near-interface V_Si-4H complex at SiO₂ on Si₀.₇₅Ge₀.₂₅(001) coherently strained to Si, 3.5 Å into the Si0.75Ge0.25 from interface 1
functional: r2SCAN
remark: one site in one model; a nearby site is lower; a lower state of another sort isn't counted; includes a wider rearrangement of the stack; not checked against measurements
binding energy (positive if bound) relative to 4 free H atoms (charge 0 before and after): 12.06 eV
binding energy (positive if bound) relative to 4 free H atoms (Fermi level at the VBM of Si0.75Ge0.25): 12.06 eV
binding energy (positive if bound) relative to 4 free H atoms (Fermi level at mid-gap of Si0.75Ge0.25): 12.01 eV

reaction Ti(CH3)2Cp2* → Ti(CH2)(CH3)Cp2* + H* on Si/Ti-terminated C54-TiSi2(131) (axes a < b < c)
functional: optB88-vdW//rev-vdW-DF2
remark: this method puts whole depositions too far uphill; an adsorbate's ring lies on the surface, and has nearly left its metal
reaction energy (each species adsorbed separately): 0.08 eV

amorphous In-Ga-Zn-O (In:Ga:Zn = 10:1:1), In atom (bonded to 5 O; 2.57 Å from the defect) at an O vacancy (charge +2; the missing O was bonded to 2 In and 1 Zn; nearest metals Zn at 1.7 Å, In at 2.5 Å, In at 2.6 Å, In at 3.4 Å and In at 3.5 Å)
functional: r2SCAN
remark: not checked against measurements; a learned potential made the glass; without the cell's charged background, about 0.2 eV higher per unit of positive charge; with the core hole its sign may differ
initial-state In 1s binding-energy shift (relative to its element's mean in the defect-free film): -0.03 eV
initial-state In 1s binding-energy shift (relative to the same atom without the defect): -0.11 eV

hydroxylated monoclinic ZrO2(-111), with 4.5 bridging OH per nm², surface Zr atom (bonded to 6 O, and to N of the adsorbate; 1.5 Å below the adsorbate-free surface's top heavy atom) beside intact adsorbed NMe3, coverage 0.75 per nm²
functional: PBEsol ΔSCF on r²SCAN+rVV10 geometries
remark: its lab check passed, but had no case like this; less sure for a transition metal in a compound
core-level Zr 3d5/2 binding-energy shift (relative to the substrate's own line): -0.19 eV

amorphous In-Ga-Zn-O (In:Ga:Zn = 3:1:2), O atom (neighbours Zn at 1.89 Å (which has 4 O), Zn at 1.97 Å (4 O), In at 2.35 Å (6 O), In at 2.40 Å (6 O)), defect-free, quenched sample 7, 1 eV broadening, energy scale calibrated to ZnO's measured peak
functional: r²SCAN with half a core hole
remark: such values missed their lab check; a learned potential made the glass
onset of the O K-edge absorption (where the cross-section reaches 0.25 Mb): 531.16 eV
centroid of the O K-edge absorption (over 528 to 548 eV): 538.41 eV
peak energy of the O K-edge absorption (1st of 3 peaks): 533.5 eV
peak energy of the O K-edge absorption (2nd of 3 peaks): 538.0 eV
peak energy of the O K-edge absorption (3rd of 3 peaks): 543.5 eV

indium gallium oxide (amorphous, 3 In per 1 Ga), In atom (bonded to 6 O; 3.81 Å from the defect) at an O vacancy (charge +2; the missing O was bonded to 3 In and 1 Ga; nearest metals In at 2.0 Å, In at 2.0 Å, Ga at 2.2 Å, In at 2.6 Å and Ga at 3.7 Å)
functional: r2SCAN
remark: such values missed their lab check, which had only other elements; a learned potential made the glass
quadrupole coupling C_Q of ¹¹⁵In: 165 MHz
field-gradient asymmetry η: 0.17

Cl loss from SiHCl₃* to give SiHCl₂* and Cl* on the Si-terminated (112) facet of tetragonal-phase WSi₂ already carrying 6.4 Br adatoms per nm², 1.24 nm² cell
functional: r²SCAN+rVV10//rev-vdW-DF2
remark: not checked against measurements; the surface itself rearranges; the layer rearranges into a higher form than its reference, and a lower one may exist; the layer has a lower arrangement that the search missed
reaction energy (each species adsorbed separately): 0.28 eV

β-Si₃N₄(0001) with NH₂ and NH coverages of 6.0 and 6.0 nm⁻², etch step (*N)ZrF3 + HF(g) + H2O(g) → *NH + H2O(g) + ZrF4(g) (HF breaking the last Zr-N back bond, with H2O as the proton's relay; once the site has reacted with 2 HF; Zr in place of the reacting Si atom; the site also has a dative bond to *NH2), 1.50 nm² cell
functional: HSE06-D3(BJ)//r²SCAN+rVV10 with a ωB97M-V cluster correction
remark: r2SCAN+rVV10 missed its lab check on barriers; a higher saddle may lie on the way
activation barrier (from the adsorbed state): 1.15 eV
transition-state energy (relative to the separated reactants): -0.31 eV
reverse barrier (from the adsorbed products): 1.81 eV
overall barrier (largest rise from any state to a later one, desorption included): 2.63 eV

aqueous conversion of [CeF3(H2O)4] (distorted pentagonal bipyramidal, doublet) to [CeF3(H2O)2] (trigonal bipyramidal, doublet), balanced by liquid water
functional: PBE0-D3(BJ)/SMD//B3LYP-D4 with no outer waters
remark: not checked against measurements
standard Gibbs energy change at 25 °C: -12.9 kJ/mol

Be (beryllium) (P6₃/mmc), in shear on (0001) along [1-100], other stresses relaxed
functional: PBEsol
true shear stress (at 14.9% shear strain): 16.7 GPa
true shear stress (at 15.8% shear strain): 15.8 GPa
true shear stress (at 17.5% shear strain): 12.0 GPa

zinc-blende boron monophosphide, interstitial Au (Auᵢ)
functional: DD-RSH-CAM
remark: a lower state may be missing; not converged with the cell's size; spin-orbit coupling matters here, and is left out; less sure for a partly filled d or f shell; a charge may not be stable; this method missed its lab check
transition level above valence band (0/-1): 1.61 eV
transition level below conduction band (0/-1): 0.35 eV

hydrogenated amorphous carbon (a-C:H) with 36% H (modelled as C96H54), reaction C-C + HBr → C-Br + H-C of one molecule with one C-C bond, at one 1.57 Å bond picked as typical, with the attacked C bonded to 1 H and 3 C, and the leaving C to 4 C at angles of 98°, 104° and 121° to the bond, before the molecule comes
functional: r²SCAN+rVV10
remark: the glass is a bond-switching model
Bader charge of the attacked C: 0.02 e
Bader charge of the leaving C: 0.00 e

Ga3AlP4 (P-43m), interstitial Ti, an ordered alloy, with the pure elements as reservoirs
functional: rev-vdW-DF2 with HSE06 band edges
remark: a lower state may be missing; not checked against measurements
formation energy with Fermi level in mid gap: 1.91 eV
most stable charge with Fermi level in mid gap: 1 e

reaction Ru(C2H5)Cp(CO)2* → Ru(C2H5)Cp(CO)* + CO* on Ru(0001) precovered with 10.1 O per nm², 1.59 nm² cell
functional: harmonic transition-state theory on rev-vdW-DF2
remark: this method missed its lab check on clean surfaces' barriers; may be too fast, as any rise to the separated fragments isn't counted
log10 of the forward rate constant in s⁻¹ (200 °C): 11.8
log10 of the forward rate constant in s⁻¹ (300 °C): 11.9
log10 of the forward rate constant in s⁻¹ (400 °C): 12.0

Hf₀.₅Zr₀.₅O₂ + 3.12 at.% Ga + 3.12 at.% P (cation basis), orthorhombic Pbca, antipolar, stress-free, one quasi-random Hf15Zr15GaPO64 cell
functional: r²SCAN+rVV10
remark: not checked against measurements
energy relative to the polar Pca21 phase: 1.0 meV per formula unit

Ti2N (P42/mnm), Ga migration by the vacancy mechanism, on Ti's site, paired with a vacancy of Ti
functional: r2SCAN
magnetic moment of Ga (in the lowest state): 0 μB
relaxation volume (in the lowest state): -1.1 Å³
shortest Ga-N distance (in the lowest state): 2.16 Å

CH3OH adsorbed on Mo(321) precovered with 5.4 I per nm², 1.11 nm² cell
functional: rev-vdW-DF2
net Bader charge on the adsorbate: -0.04 e
work function change on adsorption: -0.43 eV
highest harmonic wavenumber of the adsorbate: 3242 cm-1

O vacancy near the Si₄O₅N₂-on-Si(001) interface after F addition to the defect, 4.7 Å into the amorphous Si4O5N2 from interface 1
functional: HISS
remark: one site in one model; the defect moves or rebonds away from this site; its rebonding leaves an atom further out short of a bond; not checked against measurements
passivation reaction energy (negative if exothermic) exchanging atoms with F2 molecules (Fermi level at mid-gap of Si): -5.53 eV
passivation reaction energy (negative if exothermic) from HF, releasing 1/2 H2 (Fermi level at mid-gap of Si): -2.49 eV

amorphous Al₂O₃ layer on the SnO(001) substrate, Al atom (bonded to 4 O at 1.87 to 1.94 Å and 1 Sn at 2.66 Å; 1.3 Å from the defect's centre; 0.6 Å into the amorphous Al2O3 from the interface) at a regular Sn-Al bond with added H (charge +1; 0.3 Å into the SnO from the interface) in a stack
functional: HSE06 on HSE06+D3(BJ) geometries
remark: one small model of the interface; the passivant doesn't stay bonded at the defect; the named bond stays whole, and another breaks
intrinsic-atomic-orbital (IAO) charge of Al (ground state): 1.04 e

TS for the homogeneous vapor-phase exchange of ligands that converts HfHCl₃ and SiH₄ into HfH₂Cl₂ and SiH₃Cl, singlet path
functional: ωB97X-D3(BJ)
Hf-Cl distance (breaking bond): 2.57 Å
Hf-Cl Mayer bond order (breaking bond): 0.51
Si-H distance (breaking bond): 1.67 Å
Si-H Mayer bond order (breaking bond): 0.49
Hf-H distance (forming bond): 1.95 Å
Hf-H Mayer bond order (forming bond): 0.43

rutile germanium(IV) oxide (P4₂/mnm), N on the O site (N_O), net spin 1 μB at charge +4 and 0 μB at charge +3, in a metastable form at charge +3
functional: DD-r²SCAN + one-dimensional multiphonon theory with HSE06 coupling
remark: it has rearranged away from the named sites; the same atoms are lower as another defect; one charge is never the lowest (negative U); the repulsion is overstated; such values missed their lab check badly, and real capture can be far faster
direct multiphonon capture cross-section at 300 K (hole capture at charge +3): 4.2e-22 cm²

Pt (platinum) (Fm3̄m), substitutional Se on the Pt site at the (111) intrinsic stacking fault
functional: r2SCAN
remark: this method missed its lab check; a lower structure may be missing
change in the fault energy per 1% of sites (estimated for a dilute random solution): -18.0 mJ/m²

RhAl (Pm-3m), Br migration by the interstitial mechanism, under 1 bar of Br2, as if the solution stayed dilute and no compound formed
functional: PBEsol + harmonic transition-state theory on rescaled r²SCAN geometries and vibrations
remark: not checked against measurements; the small cell strains the interstitial, raising its energy; the small cell strains the saddle, raising its energy
log10 of the permeability in atoms/(m s) (100 °C): -110.5
log10 of the permeability in atoms/(m s) (400 °C): -53.5
log10 of the permeability in atoms/(m s) (800 °C): -27.0

β-gallium sesquioxide (C2/m), Mg on the Ga site complexed with Mg on the Ga site (Mg_Ga–Mg_Ga), charge 0, spin 1, on the Ga site with 4 O at a mean 1.84 Å and the Ga site with 6 O at a mean 2.00 Å, about C1 symmetry, nucleus: Mg with 6 O at 2.01 to 2.13 Å, part of the defect, 2.08 Å from the atom with the most spin
functional: PBEsol on HSE06 geometries
remark: the isotropic part lacks core polarization
isotropic ²⁵Mg hyperfine coupling a: 1.10 MHz
axial ²⁵Mg hyperfine coupling b (A∥ = a + 2b): -0.09 MHz